Simulation summary

| crystal | case | theory | remark | result |
|---|---|---|---|---|
| amorphous multicomponent oxide with In, Ga and Zn cations in a mole ratio of 1:1:2 | Zn atom (bonded to 4 O; 3.94 Å from the defect) at interstitial H (charge -1; as a hydroxyl; nearest metals Ga at 2.5 Å, Zn at 2.8 Å, In at 2.9 Å, Ga at 3.0 Å and Zn at 3.3 Å) | HSE06 on r2SCAN geometries | such values missed their lab check; a learned potential made the glass; metals trap two of the electrons, and in HSE06 such forms are almost never as stable as charge +1; includes a lasting rearrangement of the glass | quadrupole coupling C_Q of ⁶⁷Zn -30.4 MHz |
| amorphous InGaZnO4 with a low mass density of 5.24 g cm⁻³ | Zn atom (bonded to 3 O and 1 H; to 4 O without the defect; 1.75 Å from the defect) at interstitial H (charge -1; as H on metal; nearest metals Ga at 1.6 Å, Zn at 1.7 Å, In at 3.3 Å, Ga at 3.4 Å and In at 3.4 Å) | DFT (r2SCAN) | such values missed their lab check; a learned potential made the glass; usually not the lowest form at this charge | quadrupole coupling C_Q of ⁶⁷Zn -20.7 MHz; field-gradient asymmetry η 0.20 |
| amorphous oxide of Ga and Zn in the atomic ratio 1:2 | Zn atom (bonded to 4 O at 1.89 to 2.04 Å), pristine structure from quench run 1 | LAK on r2SCAN geometries | such values missed their lab check; a learned potential made the glass | quadrupole coupling C_Q of ⁶⁷Zn 22.5 MHz |
| amorphous multicomponent oxide with In, Ga and Zn cations in a mole ratio of 1:3:6 | Zn atom (with a share of the trapped electrons; neighbours O at 1.96, 1.98 and 2.03 Å; nearest metal Ga at 2.52 Å; 1.53 Å from the defect) at an O vacancy (charge 0; the missing O was bonded to 1 Ga and 3 Zn; nearest metals Zn at 1.5 Å, Ga at 1.5 Å, Zn at 2.0 Å, Zn at 2.3 Å and Zn at 3.4 Å) | LAK on r2SCAN geometries | such values missed their lab check; a learned potential made the glass | quadrupole coupling C_Q of ⁶⁷Zn 14.6 MHz; field-gradient asymmetry η 0.31 |
| amorphous multicomponent oxide with In, Ga and Zn cations in a mole ratio of 2:1:3 | Zn atom (bonded to 4 O; 3.42 Å from the defect) at an O vacancy (charge 0; the missing O was bonded to 2 In, 1 Ga and 1 Zn; nearest metals Ga at 1.7 Å, In at 2.1 Å, In at 2.4 Å, Zn at 2.7 Å and Zn at 2.9 Å) | DFT (r2SCAN) | such values missed their lab check; a learned potential made the glass; it may ionize in a larger cell | quadrupole coupling C_Q of ⁶⁷Zn -12.4 MHz; field-gradient asymmetry η 0.24 |
| amorphous Ga-Zn oxide (Ga:Zn = 1:5) | Zn atom (bonded to 3 O and 1 H; to 4 O without the defect; 1.68 Å from the defect) at an O vacancy holding one H (charge +1; as H on metal; the missing O was bonded to 4 Zn; nearest metals Zn at 1.7 Å, Zn at 2.1 Å, Zn at 2.8 Å, Zn at 3.2 Å and Zn at 3.6 Å) | LAK on r2SCAN geometries | such values missed their lab check; a learned potential made the glass; includes a lasting rearrangement of the glass | quadrupole coupling C_Q of ⁶⁷Zn -5.5 MHz |
| amorphous oxide of In and Zn in the atomic ratio 1:3 | Zn atom (bonded to 5 O; to 4 O without the defect; 2.45 Å from the defect) at interstitial H (charge -1; as a hydroxyl; nearest metals Zn at 2.3 Å, Zn at 2.4 Å, In at 2.7 Å, Zn at 2.7 Å and Zn at 2.8 Å) | HSE06 on r2SCAN geometries | such values missed their lab check; a learned potential made the glass; it may ionize in a larger cell; metals trap two of the electrons, and in HSE06 such forms are almost never as stable as charge +1; the sign means little, as η is near 1 | quadrupole coupling C_Q of ⁶⁷Zn 15.2 MHz |
| amorphous In-Ga-Zn oxide (In:Ga:Zn = 3:1:2) | Zn atom (bonded to 4 O at 1.92 to 2.09 Å), defect-free, quenched sample 5 | HSE06 on r2SCAN geometries | such values missed their lab check; a learned potential made the glass | quadrupole coupling C_Q of ⁶⁷Zn -23.1 MHz |
| amorphous Ga-Zn oxide (Ga:Zn = 1:1) | Zn atom (bonded to 4 O; 3.48 Å from the defect) at interstitial H (charge -1; as H on metal; nearest metals Ga at 1.6 Å, Zn at 2.4 Å, Ga at 3.0 Å, Ga at 3.2 Å and Zn at 3.3 Å) | LAK on r2SCAN geometries | such values missed their lab check; a learned potential made the glass; usually not the lowest form at this charge | quadrupole coupling C_Q of ⁶⁷Zn -14.5 MHz |
| amorphous multicomponent oxide with In, Ga and Zn cations in a mole ratio of 2:1:2 | Zn atom (bonded to 3 O; to 4 O without the defect; 1.49 Å from the defect) at an O vacancy (charge 0; the missing O was bonded to 1 In, 1 Ga and 2 Zn; nearest metals Zn at 1.5 Å, Ga at 1.7 Å, In at 1.9 Å, Zn at 2.6 Å and Zn at 3.6 Å) | HSE06 on r2SCAN geometries | such values missed their lab check; a learned potential made the glass; the sign means little, as η is near 1 | quadrupole coupling C_Q of ⁶⁷Zn 8.5 MHz |
| amorphous multicomponent oxide with In, Ga and Zn cations in a mole ratio of 1:1:4 | Zn atom (bonded to 5 O; 3.96 Å from the defect) at an O vacancy holding one H (charge -1; as H on metal; the missing O was bonded to 1 In and 3 Zn; nearest metals Zn at 1.6 Å, Zn at 1.8 Å, In at 2.0 Å, Zn at 2.1 Å and Zn at 3.5 Å) | HSE06 on r2SCAN geometries | such values missed their lab check; a learned potential made the glass; it may ionize in a larger cell; metals trap two of the electrons, and in HSE06 such forms are almost never as stable as charge +1 | quadrupole coupling C_Q of ⁶⁷Zn 28.1 MHz |
| amorphous In-Ga-Zn oxide (In:Ga:Zn = 5:1:6) | Zn atom (bonded to 4 O at 1.91 to 2.06 Å), defect-free, quenched sample 3 | LAK on r2SCAN geometries | such values missed their lab check; a learned potential made the glass | quadrupole coupling C_Q of ⁶⁷Zn 33.5 MHz |
| amorphous oxide of In and Zn in the atomic ratio 2:1 | Zn atom (bonded to 4 O; 3.90 Å from the defect) at interstitial H (charge +1; as a hydroxyl; nearest metals In at 2.6 Å, In at 2.6 Å, Zn at 2.7 Å, Zn at 2.8 Å and Zn at 3.0 Å) | LAK on r2SCAN geometries | such values missed their lab check; a learned potential made the glass; includes a lasting rearrangement of the glass | quadrupole coupling C_Q of ⁶⁷Zn -21.8 MHz |
| amorphous multicomponent oxide with In, Ga and Zn cations in a mole ratio of 4:1:1 | Zn atom (bonded to 4 O; 2.96 Å from the defect) at an O vacancy holding one H (charge +1; as H on metal; the missing O was bonded to 3 In and 1 Zn; nearest metals In at 2.0 Å, In at 2.2 Å, Zn at 2.3 Å, In at 2.4 Å and Zn at 3.2 Å) | DFT (r2SCAN) | such values missed their lab check; a learned potential made the glass | quadrupole coupling C_Q of ⁶⁷Zn -14.9 MHz; field-gradient asymmetry η 0.74 |